Relaxed structures from a DFT study of Pd on Al's site in GaAl3P4 (P-43m)

They can include metastable forms and reference structures, such as a clean host or a free molecule. Learned potentials proposed many of the starting structures, and made any amorphous part.

A periodic cell (Al17Ga6P24Pd, charge -1), relaxed in r2SCAN:
48
Lattice="-5.4726 -5.4726 5.4726 -5.4726 5.4726 5.4726 -5.4726 0 -10.9453" pbc="T T T"
P -6.822 -1.308 -9.557
Al -8.185 0.099 -8.196
P -9.516 -1.352 -6.858
P -6.905 1.509 -6.781
Ga -10.912 -5.384 -5.456
Al -8.12 -2.751 -5.543
Ga -5.508 0.088 -5.492
Al -8.299 2.725 -5.402
P -9.515 -3.965 -4.164
P -6.818 -1.366 -4.124
P -9.626 1.304 -4.061
P -4.105 1.374 -4.075
Al -13.646 -0.093 -2.758
Al -5.529 2.734 -2.753
Pd -10.949 -2.764 -2.737
Al -8.249 -0.095 -2.715
Al -2.738 -0.008 -2.735
Al -10.947 2.741 -2.736
P -4.094 -1.378 -1.357
P -12.266 1.305 -1.412
P -6.882 1.344 -1.381
P -9.597 4.164 -1.388
P -6.822 -4.083 -1.346
P -9.53 -1.516 -1.312
Ga -10.918 -0.099 -0.026
Ga -5.485 0 0.001
Al -8.237 2.756 -0.032
Al -8.155 -2.741 0.077
P -9.576 1.358 1.344
P -4.127 1.391 1.348
P -12.374 -1.351 1.386
P -6.802 -1.363 1.417
P -6.855 4.095 1.359
Al -8.212 0.012 2.737
Al -13.706 0.099 2.722
Al -10.933 2.737 2.727
Al -5.489 2.736 2.748
Al -5.42 -2.736 2.752
P -6.842 -4.096 4.075
P -9.621 -1.366 4.057
P -6.845 1.356 4.13
P -4.131 4.106 4.124
Al -8.265 -2.74 5.397
Ga -5.499 -0.1 5.497
Ga -10.937 -0.001 5.471
Al -8.184 2.755 5.506
P -6.894 -1.513 6.785
P -9.54 1.345 6.854

A periodic cell (Al17Ga6P24Pd, charge -1, atomic moments summing to 1.2 μB), relaxed in r2SCAN:
48
Lattice="-5.4726 -5.4726 5.4726 -5.4726 5.4726 5.4726 -5.4726 0 -10.9453" pbc="T T T"
P -6.849 -1.343 -9.558
Al -8.229 0.015 -8.174
P -9.588 -1.383 -6.828
P -6.929 1.4 -6.809
Al -8.168 -2.747 -5.494
Ga -5.496 0.044 -5.513
Al -8.251 2.726 -5.45
Ga -10.923 -5.43 -5.435
Ga -10.97 -0.044 -5.427
P -9.487 -4.078 -4.137
P -6.825 -1.359 -4.118
P -9.601 1.359 -4.082
P -12.329 -1.398 -4.05
Pd -10.948 -2.84 -2.743
Al -13.683 -0.01 -2.731
Al -8.212 -0.015 -2.741
Al -2.737 0.01 -2.736
Al -10.947 2.742 -2.736
P -9.571 -1.405 -1.423
P -4.104 -1.37 -1.374
P -12.291 1.359 -1.389
P -6.844 1.373 -1.378
P -9.571 4.128 -1.388
Al -8.216 -2.728 -0.03
Ga -10.922 -0.045 -0.047
Ga -5.48 0.001 0
Al -8.216 2.751 -0.015
P -9.568 -4.098 1.357
P -12.304 -1.383 1.357
P -6.852 -1.37 1.368
P -9.572 1.364 1.352
P -4.121 1.368 1.375
P -6.843 4.104 1.375
Al -10.939 -2.738 2.726
Al -5.483 -2.735 2.747
Al -13.661 0.013 2.702
Al -8.211 0.008 2.737
Al -10.943 2.736 2.719
Al -5.479 2.735 2.754
P -6.852 -4.096 4.117
P -9.571 -1.372 4.105
P -12.3 1.368 4.099
P -6.85 1.364 4.122
P -4.123 4.112 4.117
Al -8.206 -2.727 5.503
Ga -10.94 0.002 5.472
Al -8.206 2.751 5.489
P -9.579 1.375 6.852

A periodic cell (Al17Ga6P24Pd, charge +1), relaxed in r2SCAN:
48
Lattice="-5.4726 -5.4726 5.4726 -5.4726 5.4726 5.4726 -5.4726 0 -10.9453" pbc="T T T"
P -6.859 -1.317 -9.544
P -6.995 1.466 -6.805
Al -8.127 -2.697 -5.537
Ga -5.449 0.083 -5.527
Ga -10.987 -5.387 -5.428
Ga -10.949 -0.059 -5.405
Al -8.311 2.781 -5.402
P -6.804 -1.331 -4.157
P -9.445 -4.011 -4.131
P -9.62 1.363 -4.072
P -12.34 -1.451 -3.987
Al -8.195 -0.006 -2.793
Pd -10.96 -2.915 -2.736
Al -13.721 -0.004 -2.677
Al -2.748 0.001 -2.734
Al -5.475 2.729 -2.726
Al -10.956 2.766 -2.734
P -9.581 -1.457 -1.48
P -4.106 -1.377 -1.376
P -12.292 1.362 -1.397
P -6.874 1.36 -1.386
P -9.572 4.152 -1.402
Ga -10.964 -0.063 -0.065
Al -8.188 -2.778 -0.023
Ga -5.5 -0.01 -0.021
Al -8.225 2.752 -0.02
P -9.574 1.331 1.318
P -9.571 -4.081 1.365
P -12.313 -1.374 1.366
P -6.865 -1.369 1.351
P -4.177 1.37 1.377
P -6.861 4.099 1.38
Al -5.488 -2.738 2.73
Al -13.626 0.029 2.743
Al -8.219 -0.006 2.738
Al -2.807 0.029 2.733
Al -10.924 2.736 2.692
Al -5.52 2.734 2.781
P -6.87 -4.075 4.108
P -9.572 -1.371 4.123
P -4.122 -1.371 4.118
P -12.264 1.375 4.101
P -6.868 1.332 4.162
P -4.166 4.137 4.156
Al -8.253 -2.778 5.501
Ga -10.939 -0.011 5.491
Al -8.214 2.755 5.5
P -9.569 1.362 6.86

A periodic cell (Al17Ga6P24Pd, charge +1, atomic moments summing to 1.2 μB), relaxed in r2SCAN:
48
Lattice="-5.4726 -5.4726 5.4726 -5.4726 5.4726 5.4726 -5.4726 0 -10.9453" pbc="T T T"
P -6.836 -1.349 -9.569
P -9.55 -1.351 -6.859
P -6.868 1.436 -6.809
Al -8.165 -2.706 -5.518
Ga -10.928 -0.024 -5.481
Ga -5.441 0.033 -5.474
Al -8.255 2.77 -5.427
P -9.557 -4.037 -4.129
P -6.825 -1.362 -4.123
P -9.594 1.345 -4.09
P -4.105 1.376 -4.082
Al -8.212 -0.029 -2.759
Pd -10.95 -2.733 -2.733
Al -13.684 -0.027 -2.715
Al -2.737 -0.014 -2.737
Al -10.947 2.743 -2.736
Al -5.501 2.729 -2.729
P -4.095 -1.379 -1.365
P -12.301 1.347 -1.382
P -6.867 1.344 -1.37
P -9.582 4.123 -1.378
P -9.562 -1.432 -1.335
Al -8.171 -2.774 0.043
Ga -10.963 -0.021 0.006
Ga -5.478 -0.016 -0.007
Al -8.216 2.738 -0.012
P -6.83 -1.371 1.379
P -12.341 -1.349 1.389
P -9.566 1.354 1.357
P -4.13 1.377 1.358
P -6.851 4.094 1.366
Al -5.447 -2.742 2.727
Al -8.21 -0.013 2.736
Al -2.731 0.045 2.702
Al -10.929 2.735 2.728
Al -5.492 2.734 2.745
Al -13.686 0.045 2.769
P -6.843 -4.094 4.082
P -9.591 -1.374 4.091
P -12.29 1.379 4.115
P -6.853 1.352 4.118
P -4.125 4.11 4.123
Al -8.249 -2.773 5.43
Ga -5.504 -5.439 5.47
Ga -10.941 -0.016 5.477
Al -8.204 2.737 5.485
P -6.865 -1.429 6.812
P -9.556 1.346 6.842

A periodic cell (Al17Ga6P24Pd, charge +3), relaxed in r2SCAN:
48
Lattice="-5.4726 -5.4726 5.4726 -5.4726 5.4726 5.4726 -5.4726 0 -10.9453" pbc="T T T"
P -6.829 1.384 -6.837
P -9.592 4.115 -6.811
Al -8.193 -2.673 -5.485
Ga -10.885 0.026 -5.5
Ga -5.388 -0.008 -5.448
Al -8.223 2.797 -5.438
P -9.609 -4.072 -4.069
P -12.286 -1.386 -4.081
P -6.827 -1.361 -4.106
P -9.572 1.371 -4.103
P -12.32 4.087 -4.095
Al -8.176 0.025 -2.787
Pd -10.951 -2.722 -2.713
Al -13.706 0.019 -2.666
Al -2.736 -0.017 -2.729
Al -10.945 2.743 -2.724
Al -5.476 2.728 -2.7
P -9.595 -1.386 -1.371
P -4.095 -1.376 -1.363
P -6.853 1.347 -1.352
P -9.569 4.089 -1.356
P -12.321 1.377 -1.343
Al -8.177 -2.799 0.03
Ga -10.998 0.027 0.042
Ga -5.473 -0.023 -0.005
Ga -0.09 -0.006 -0.008
Al -8.193 2.725 0.016
P -9.577 -4.091 1.396
P -12.319 -1.353 1.4
P -6.846 -1.37 1.361
P -9.551 1.348 1.373
P -4.132 1.371 1.379
P -6.843 4.1 1.381
Al -5.464 -2.749 2.715
Al -8.205 -0.03 2.746
Al -2.743 0.001 2.676
Al -10.924 2.727 2.737
Al -13.673 0.003 2.817
Al -5.494 2.733 2.756
P -6.842 -4.089 4.095
P -9.565 -1.373 4.127
P -4.099 -1.359 4.094
P -6.856 1.346 4.12
P -12.285 1.371 4.116
Al -8.235 -2.798 5.465
Ga -10.94 -0.024 5.491
Al -8.219 2.719 5.474
P -9.56 1.343 6.843

A periodic cell (Al17Ga6P24Pd, charge -3), relaxed in r2SCAN:
48
Lattice="-5.4726 -5.4726 5.4726 -5.4726 5.4726 5.4726 -5.4726 0 -10.9453" pbc="T T T"
P -6.828 -1.353 -9.585
Al -8.166 0.021 -8.152
P -6.814 1.379 -6.858
P -9.571 -1.377 -6.841
Ga -5.549 0.011 -5.496
Al -8.165 2.679 -5.516
Al -8.236 -2.793 -5.449
P -9.585 -4.097 -4.111
P -12.285 -1.368 -4.116
P -6.864 -1.386 -4.08
P -9.572 1.378 -4.106
Pd -10.93 -2.737 -2.745
Al -5.49 -2.721 -2.726
Al -8.25 -0.02 -2.696
Al -2.73 0.03 -2.744
Al -10.939 2.729 -2.745
P -6.859 -4.094 -1.377
P -9.583 -1.366 -1.377
P -4.103 -1.348 -1.371
P -12.302 1.375 -1.385
P -6.83 1.401 -1.382
P -9.575 4.12 -1.379
Al -8.245 -2.674 -0.035
Ga -16.323 0.004 0.001
Ga -10.894 -0.017 -0.041
Ga -5.467 0.036 0.004
Al -8.213 2.762 -0.015
P -12.304 -1.373 1.347
P -9.573 -4.102 1.351
P -6.834 -1.352 1.378
P -9.578 1.412 1.381
P -4.07 1.378 1.361
P -6.83 4.126 1.356
Al -10.936 -2.717 2.704
Al -13.709 0.023 2.662
Al -8.202 0.042 2.729
Al -5.441 2.751 2.709
Al -5.47 -2.719 2.75
P -6.83 -4.104 4.105
P -9.569 -1.355 4.078
P -6.824 1.411 4.074
Ga -10.937 0.032 5.449
Al -8.156 -2.675 5.489
Ga -5.503 -0.018 5.493
Al -8.19 2.761 5.47
P -9.574 1.398 6.836
Al -8.15 -0.021 8.146
P -9.535 -1.389 9.531

A periodic cell (Al17Ga6P24Pd, charge -2, atomic moments summing to 0.6 μB), relaxed in r2SCAN:
48
Lattice="-5.4726 -5.4726 5.4726 -5.4726 5.4726 5.4726 -5.4726 0 -10.9453" pbc="T T T"
P -6.819 -1.325 -9.576
Al -8.173 0.063 -8.18
P -9.538 -1.359 -6.851
P -6.861 1.439 -6.82
Ga -10.877 -5.42 -5.47
Al -8.17 -2.768 -5.5
Ga -5.521 0.055 -5.499
Al -8.23 2.704 -5.465
P -9.539 -4.035 -4.146
P -6.832 -1.371 -4.107
P -9.595 1.345 -4.087
Al -13.632 -0.05 -2.784
Pd -10.938 -2.74 -2.747
Al -5.47 -2.725 -2.741
Al -8.242 -0.052 -2.71
Al -2.73 0.015 -2.744
Al -10.937 2.74 -2.746
P -6.837 -4.082 -1.364
P -4.096 -1.357 -1.368
P -12.278 1.346 -1.405
P -6.851 1.378 -1.386
P -9.581 4.147 -1.39
P -9.546 -1.426 -1.341
Al -8.195 -2.7 0.02
Ga -10.904 -0.051 -0.035
Ga -5.472 0.024 0.001
Al -8.218 2.767 -0.029
P -4.092 1.392 1.348
P -9.571 -4.095 1.371
P -12.335 -1.361 1.361
P -6.813 -1.353 1.395
P -9.57 1.392 1.356
P -6.834 4.12 1.351
Al -10.964 -2.723 2.706
Al -5.439 -2.72 2.749
Al -8.201 0.033 2.728
Al -13.7 0.064 2.688
Al -5.462 2.749 2.723
P -6.831 -4.095 4.084
P -9.588 -1.356 4.059
P -6.832 1.392 4.099
Al -8.207 -2.701 5.434
Ga -5.498 -0.051 5.489
Ga -10.928 0.022 5.451
Al -8.185 2.765 5.485
P -6.857 -1.426 6.795
P -9.555 1.379 6.842
P -9.567 -1.373 9.558

A periodic cell (Al17Ga6P24Pd, atomic moments summing to 0.6 μB), relaxed in r2SCAN:
48
Lattice="-5.4726 -5.4726 5.4726 -5.4726 5.4726 5.4726 -5.4726 0 -10.9453" pbc="T T T"
P -6.839 -1.309 -9.552
P -9.556 -1.356 -6.852
P -6.958 1.48 -6.75
Al -8.111 -2.712 -5.562
Ga -10.947 -5.397 -5.46
Ga -5.476 0.076 -5.491
Ga -10.954 -0.069 -5.434
Al -8.309 2.765 -5.383
P -9.462 -3.998 -4.196
P -12.307 -1.483 -4.067
P -6.814 -1.353 -4.131
P -9.623 1.339 -4.062
Al -8.233 -0.055 -2.751
Pd -10.948 -2.948 -2.739
Al -13.662 -0.054 -2.722
Al -2.738 -0.002 -2.736
Al -5.495 2.732 -2.733
Al -10.947 2.761 -2.736
P -9.591 -1.487 -1.404
P -4.096 -1.376 -1.367
P -12.269 1.338 -1.411
P -6.876 1.347 -1.386
P -9.579 4.164 -1.393
Al -8.188 -2.752 0.013
Ga -10.936 -0.068 -0.039
Ga -5.487 -0.004 -0.01
Al -8.224 2.755 -0.028
P -9.569 1.35 1.334
P -9.57 -4.088 1.384
P -12.334 -1.356 1.382
P -6.837 -1.368 1.374
P -4.139 1.382 1.359
P -6.851 4.098 1.368
Al -5.453 -2.737 2.733
Al -8.21 0.003 2.736
Al -13.666 0.071 2.727
Al -2.751 0.072 2.745
Al -10.926 2.734 2.714
Al -5.497 2.732 2.76
P -6.851 -4.085 4.088
P -9.583 -1.37 4.098
P -6.852 1.347 4.142
P -12.282 1.383 4.116
P -4.138 4.118 4.131
Al -8.233 -2.752 5.461
Ga -10.933 -0.005 5.48
Al -8.197 2.754 5.502
P -9.547 1.348 6.859

A periodic cell (Al17Ga6P24Pd, atomic moments summing to 1.8 μB), relaxed in r2SCAN:
48
Lattice="-5.4726 -5.4726 5.4726 -5.4726 5.4726 5.4726 -5.4726 0 -10.9453" pbc="T T T"
P -6.85 1.355 -6.826
Al -8.217 -2.729 -5.473
Ga -5.468 -0.009 -5.471
Al -8.205 2.743 -5.471
P -9.577 -4.112 -4.113
P -6.851 -1.371 -4.099
P -9.577 1.37 -4.108
P -4.108 1.368 -4.101
Pd -10.951 -2.74 -2.732
Al -5.477 -2.737 -2.736
Al -13.677 0.006 -2.73
Al -8.214 0.005 -2.743
Al -2.738 0.001 -2.737
Al -10.947 2.733 -2.736
Al -5.475 2.736 -2.735
P -6.84 -4.104 -1.366
P -15.042 -1.37 -1.373
P -9.574 -1.362 -1.362
P -4.103 -1.372 -1.373
P -12.317 1.372 -1.363
P -6.843 1.368 -1.366
P -9.576 4.097 -1.368
Al -8.214 -2.744 0
Ga -10.95 -0.001 0
Ga -5.472 -0.006 -0.002
Al -8.209 2.735 0.002
P -12.317 -1.363 1.375
P -6.846 -1.369 1.368
P -9.575 1.37 1.372
P -4.107 1.369 1.367
P -6.843 4.102 1.372
Al -5.473 -2.737 2.734
Al -13.691 0.005 2.747
Al -8.21 -0.001 2.736
Al -2.731 0.003 2.726
Al -5.472 2.737 2.736
P -6.841 -4.104 4.101
P -9.574 -1.37 4.103
P -4.104 -1.365 4.098
P -6.845 1.37 4.1
Al -8.205 -2.744 5.473
Ga -10.947 -0.006 5.473
Ga -5.468 -0.001 5.47
Al -8.211 2.735 5.471
Ga -5.479 5.466 5.47
P -6.846 -1.36 6.833
P -9.577 1.368 6.838
P -6.843 4.098 6.84

A periodic cell (Al17Ga6P24Pd, charge +2, atomic moments summing to 0.6 μB), relaxed in r2SCAN:
48
Lattice="-5.4726 -5.4726 5.4726 -5.4726 5.4726 5.4726 -5.4726 0 -10.9453" pbc="T T T"
P -6.913 1.422 -6.83
Al -8.167 -2.684 -5.513
Ga -10.924 -0.011 -5.462
Ga -5.421 0.032 -5.492
Al -8.27 2.789 -5.431
P -9.528 -4.05 -4.105
P -6.822 -1.347 -4.134
P -9.6 1.368 -4.094
P -12.332 -1.4 -4.042
Al -8.189 0.012 -2.795
Pd -10.959 -2.786 -2.738
Al -13.727 0.017 -2.674
Al -2.745 -0.007 -2.736
Al -5.479 2.728 -2.72
Al -10.956 2.755 -2.734
P -9.59 -1.409 -1.424
P -4.106 -1.374 -1.375
P -12.312 1.371 -1.374
P -6.866 1.354 -1.375
P -9.574 4.118 -1.382
Al -8.188 -2.789 -0.003
Ga -10.984 -0.01 -0.012
Ga -5.491 -0.017 -0.017
Ga -0.074 0.033 0.02
Al -8.211 2.738 -0.006
P -9.566 1.344 1.345
P -9.578 -4.088 1.373
P -12.32 -1.364 1.374
P -6.865 -1.369 1.351
P -1.392 -1.355 1.386
P -4.16 1.37 1.374
P -6.855 4.101 1.375
Al -5.489 -2.742 2.721
Al -8.219 -0.018 2.739
Al -2.783 0.013 2.699
Al -10.929 2.733 2.713
Al -13.652 0.01 2.776
Al -5.513 2.734 2.764
P -6.862 -4.083 4.104
P -9.576 -1.373 4.12
P -4.118 -1.365 4.103
P -6.871 1.343 4.135
P -12.281 1.371 4.103
P -4.15 4.126 4.14
Al -8.252 -2.787 5.48
Ga -10.944 -0.015 5.485
Al -8.228 2.737 5.482
P -9.577 1.358 6.85

A periodic cell (Al35Ga12P48Pd, charge -1, atomic moments summing to 1.2 μB), relaxed in r2SCAN:
96
Lattice="5.4726 10.9453 5.4726 5.4726 5.4726 -10.9453 -5.4726 10.9453 -5.4726" pbc="T T T"
Ga 0.023 16.463 -16.378
P 1.373 17.809 -14.988
Al 2.734 10.946 -13.679
Al 0 13.693 -13.679
Al 2.73 21.853 -13.656
P 1.365 15.06 -12.31
Al 2.729 13.681 -10.953
Ga -0.025 16.457 -10.974
Ga 5.433 10.912 -10.922
Ga -0.002 10.95 -10.949
Al 2.768 19.15 -10.921
P 4.021 9.563 -9.624
P 1.354 12.33 -9.575
P 6.842 12.282 -9.569
P 4.11 15.034 -9.576
P -1.379 15.062 -9.58
P 1.373 17.78 -9.576
P 4.122 20.524 -9.561
Al 2.751 5.498 -8.203
Pd 5.467 8.305 -8.231
Al -2.736 10.946 -8.204
Al 2.729 10.928 -8.244
Al -0.016 13.692 -8.215
Al 5.476 13.656 -8.209
Al 2.733 16.403 -8.216
Al 0 19.146 -8.217
Al 5.47 19.148 -8.214
Al 2.737 21.889 -8.213
P 4.125 6.877 -6.881
P 4.106 12.284 -6.853
P 6.815 20.525 -6.867
P 6.904 9.518 -6.808
P 1.364 9.578 -6.848
P -1.379 12.324 -6.838
P 1.372 15.037 -6.841
P 6.84 15.038 -6.843
P 4.097 17.778 -6.849
P 9.571 17.791 -6.835
P 1.367 20.518 -6.844
P 4.095 23.267 -6.844
Al 2.732 2.744 -5.472
Ga 0.002 5.474 -5.471
Al -2.736 8.215 -5.471
Al 2.754 8.203 -5.503
Ga -0.002 10.945 -5.48
Ga 5.508 10.899 -5.507
Al 2.746 13.657 -5.483
Al 8.219 13.683 -5.466
Ga 0.003 16.41 -5.471
Ga 5.473 16.413 -5.473
Al 2.738 19.15 -5.477
Al 8.178 19.171 -5.495
Al -2.756 13.67 -5.441
P 1.378 6.845 -4.11
P -1.362 9.577 -4.107
P 4.11 9.57 -4.116
P 1.375 12.307 -4.103
P 6.843 12.31 -4.111
P -1.361 15.044 -4.102
P 4.101 15.038 -4.11
P 9.58 15.063 -4.103
P 1.372 17.787 -4.101
P 6.835 17.787 -4.11
P 4.1 20.522 -4.106
Al 0 2.734 -2.723
Al 2.725 5.466 -2.732
Al 0.002 8.205 -2.743
Al 2.743 10.928 -2.742
Al -2.734 10.953 -2.737
Al 0.004 13.673 -2.734
Al 5.479 13.677 -2.741
Al 2.738 16.41 -2.738
Al 0.007 19.158 -2.726
Al 5.472 19.152 -2.74
P 1.365 4.102 -1.355
P -1.368 6.845 -1.374
P 4.104 6.836 -1.371
P 1.378 9.562 -1.367
P -1.355 12.306 -1.361
P 4.102 12.312 -1.375
P 1.372 15.044 -1.367
P 6.84 15.056 -1.374
P -1.369 17.789 -1.373
P 4.099 17.788 -1.371
P 1.368 20.535 -1.36
Al 2.731 8.185 0.01
Ga 0.009 10.933 0.003
Ga 5.472 10.942 0.001
Al 2.74 13.676 0.005
Ga 0.001 16.42 0.001
P 4.104 9.567 1.369
P 1.378 12.304 1.375
P 6.841 12.316 1.371
P 4.105 15.047 1.372
P 1.37 17.793 1.37
Al 2.747 10.937 2.748

A periodic cell (Al35Ga12P48Pd, charge +1), relaxed in r2SCAN:
96
Lattice="5.4726 10.9453 5.4726 5.4726 5.4726 -10.9453 -5.4726 10.9453 -5.4726" pbc="T T T"
P 1.352 17.872 -14.94
Al -0.004 13.698 -13.68
Al 2.756 16.447 -13.638
P 4.104 12.306 -12.307
P 1.371 15.062 -12.312
P 4.11 23.257 -12.298
Ga 0.02 16.488 -10.992
Ga 5.442 5.55 -10.894
Ga 5.464 10.916 -10.932
Al 2.736 13.691 -10.941
Al 2.838 19.112 -10.872
P 3.981 9.503 -9.635
P 1.342 12.332 -9.581
P 6.845 12.272 -9.556
P 4.119 15.038 -9.571
P -1.378 15.101 -9.612
P 1.387 17.782 -9.563
P 6.844 23.284 -9.57
P 4.139 20.542 -9.549
Pd 5.471 8.391 -8.222
Al 2.699 10.942 -8.231
Al -2.755 10.967 -8.206
Al -0.025 13.724 -8.218
Al 5.48 13.66 -8.208
Al 2.743 16.398 -8.204
Al 0.011 19.146 -8.204
Al 5.472 19.146 -8.213
Al 2.736 21.888 -8.207
P 4.136 6.936 -6.932
P 1.331 9.592 -6.861
P 4.11 12.272 -6.866
P 6.791 20.552 -6.876
P 4.084 23.287 -6.851
P 6.956 9.457 -6.788
P -1.398 12.337 -6.827
P 1.374 15.038 -6.834
P 6.839 15.043 -6.847
P 4.096 17.786 -6.848
P 9.559 17.807 -6.846
P 1.37 20.523 -6.842
Al 2.725 2.763 -5.484
Al -2.744 8.231 -5.464
Al 2.728 8.268 -5.501
Ga 5.479 10.887 -5.507
Ga -0.009 10.968 -5.466
Al 2.748 13.652 -5.485
Al 8.208 13.684 -5.476
Ga 0.023 16.43 -5.466
Ga 5.449 16.4 -5.489
Al 8.107 19.149 -5.544
Al 2.733 19.157 -5.475
Ga 5.442 21.91 -5.479
Al -2.736 13.741 -5.446
P 1.377 6.852 -4.135
P -1.374 9.6 -4.099
P 4.115 9.565 -4.103
P 1.387 12.305 -4.1
P 6.847 12.29 -4.132
P -1.327 15.049 -4.088
P 4.094 15.037 -4.114
P 9.569 15.068 -4.104
P 1.376 17.805 -4.085
P 6.793 17.796 -4.128
P 4.082 20.541 -4.105
Al 5.479 13.677 -2.761
Al 8.194 16.463 -2.784
Al 2.736 5.495 -2.741
Al 0.011 8.223 -2.735
Al 2.754 10.94 -2.731
Al 0.036 13.674 -2.721
Al -2.707 16.388 -2.726
Al 2.739 16.416 -2.737
Al 0.005 19.174 -2.711
Al 5.438 19.161 -2.748
P 1.363 4.108 -1.375
P 4.113 6.838 -1.364
P 1.397 9.558 -1.359
P 4.117 12.322 -1.371
P 1.387 15.052 -1.36
P 6.844 15.079 -1.391
P 4.085 17.802 -1.37
P -1.314 12.301 -1.346
P 1.356 20.576 -1.327
Al 2.746 8.182 0.019
Ga 0.04 10.924 0.02
Ga 5.476 10.945 -0.002
Al 2.751 13.682 0.005
Ga 0.022 16.42 0.009
Ga 5.461 16.429 -0.012
P 4.112 9.571 1.373
P 1.388 12.314 1.379
P 6.837 12.333 1.363
P 4.106 15.062 1.369
Al 2.744 10.934 2.738
Al 5.465 13.687 2.731
Al 2.731 16.424 2.73

A periodic cell (Al35Ga12P48Pd, charge -3), relaxed in r2SCAN:
96
Lattice="5.4726 10.9453 5.4726 5.4726 5.4726 -10.9453 -5.4726 10.9453 -5.4726" pbc="T T T"
P 1.363 17.792 -15.039
Al 0.004 13.696 -13.682
P 1.358 15.068 -12.318
P 4.077 17.787 -12.328
Ga 0.019 10.943 -10.956
Al 2.715 13.682 -10.97
Ga -0.079 16.44 -10.982
Ga 5.453 16.423 -10.962
Al 2.689 19.195 -10.985
Al 2.787 8.246 -10.908
Ga 5.398 10.907 -10.917
Al -2.741 13.673 -10.932
Ga 5.46 21.895 -10.942
P 4.12 9.554 -9.566
P 1.37 12.318 -9.579
P 6.834 12.289 -9.576
P -1.381 15.023 -9.551
P 4.099 15.038 -9.585
P 1.359 17.778 -9.599
P 4.105 20.509 -9.576
Al 2.779 10.902 -8.267
Al 2.778 5.491 -8.153
Al 0.029 8.195 -8.208
Pd 5.477 8.206 -8.21
Al 8.169 10.903 -8.158
Al -0.004 13.658 -8.217
Al 5.471 13.657 -8.213
Al 2.722 16.416 -8.231
Al 8.221 16.419 -8.19
Al 5.474 19.162 -8.212
Al 2.746 21.891 -8.217
Al 8.2 21.886 -8.204
P 4.111 6.851 -6.859
P 1.402 9.559 -6.852
P 6.828 9.56 -6.852
P -1.352 12.299 -6.853
P 4.102 17.777 -6.852
P 1.37 20.51 -6.854
P 4.11 12.291 -6.847
P 1.372 15.037 -6.848
P 6.845 15.035 -6.841
P 9.587 17.773 -6.824
P 6.843 20.501 -6.848
P 4.103 23.263 -6.842
Ga 0.013 5.456 -5.455
Al 2.772 8.141 -5.503
Al -2.719 8.2 -5.483
Ga 0.01 10.912 -5.497
Ga 5.543 10.91 -5.501
Al 2.749 13.656 -5.489
Al 8.233 13.688 -5.451
Ga -0.018 16.385 -5.47
Ga 5.494 16.423 -5.464
Al 2.74 19.143 -5.479
Ga -5.391 10.963 -5.443
Al -2.771 13.612 -5.445
P 1.369 6.828 -4.08
P -1.354 9.561 -4.112
P 4.11 9.567 -4.126
P 1.37 12.302 -4.112
P 6.849 12.335 -4.083
P -1.392 15.033 -4.1
P 4.109 15.037 -4.111
P 9.592 15.066 -4.102
P 1.374 17.762 -4.117
P 6.87 17.78 -4.097
P 4.122 20.504 -4.117
Al 5.466 8.192 -2.759
Al 2.739 10.913 -2.756
Al -2.774 10.964 -2.796
Al 0.004 2.723 -2.712
Al 2.714 5.435 -2.721
Al -0.009 8.193 -2.745
Al -0.017 13.666 -2.745
Al 5.475 13.675 -2.719
Al 2.742 16.397 -2.736
Al 0.016 19.138 -2.745
Al 2.758 21.867 -2.738
P 4.096 6.829 -1.373
P -1.384 6.856 -1.39
P 1.365 9.566 -1.369
P 4.09 12.294 -1.375
P 1.36 15.039 -1.37
P 6.832 15.032 -1.361
P -1.365 17.799 -1.381
P 4.115 17.766 -1.375
P 1.388 20.489 -1.4
P 1.358 4.09 -1.341
Al 2.72 8.182 0.009
Ga 5.474 10.93 0.001
Al 2.734 13.672 0.001
P 4.098 9.564 1.369
P 1.369 12.303 1.369
P 6.842 12.294 1.378
P 4.098 15.034 1.379
P 1.372 17.789 1.363
